DFT results

| formula | symmetry | functional | calculated band gap [eV] |
|---|---|---|---|
| LiFe₆Ge₄ | R3̄m, No. 166 | r2SCAN+rVV10 | 0.00 |